## Ca$_2$YTaN$_4$ [P2/m]
r²SCAN shifted to the HSE06 gap results
principal index of refraction at λ = 589 nm with vibration direction 44° from c: 3.27
principal refractive index at 589 nm (25° from a): 3.65
n (E ∥ b, λ = 589 nm): 3.68

## MnSn$_2$SbSe$_5$ [Cmc2$_1$]
r²SCAN+rVV10 shifted to the HSE06 gap results
RI at 589 nm (along a): 4.60
n (E ∥ b, λ = 589 nm): 4.13
real part of the refractive index for E ∥ c at 589 nm: 4.72

## CsFeInF$_6$ [C2]
r²SCAN+U shifted to the HSE06 gap results
index of refraction at 589 nm almost perpendicular to the ab-plane: 1.45
n (E ∥ b, λ = 589 nm): 1.46
principal refractive index at 589 nm (4° from a): 1.46

## BaAl$_2$Ti$_2$O$_8$ [P$\bar{3}$]
r²SCAN shifted to the HSE06 gap results
RI at 589 nm (polarization ⊥ c): 1.72
real part of the refractive index for E ∥ c at 589 nm: 1.75